Compound	System	Theory	Remark	BE(Ir 4f7/2) relative to the Fermi edge with single-line experimental calibration [eV]	Ir 4f7/2 binding energy shift relative to the substrate peak [eV]	Initial-state contribution to the Ir 4f7/2 core-level shift relative to the substrate peak [eV]	Final-state contribution to the Ir 4f7/2 core-level shift relative to the substrate peak [eV]
Ir(111) surface with a 1/4 ML (2×2) oxygen overlayer in fcc hollow sites	surface Ir atom (bonded to 9 Ir, and to Si of the adsorbate; 1.2 Å below the adsorbate-free surface's top heavy atom) beside intact adsorbed SiH3, coverage 0.98 per nm²	r2SCAN ΔSCF on r2SCAN+rVV10 geometries	its lab check passed, but had no case like this; at best metastable, as a reacted form is lower	60.22	-0.59	-0.80	0.21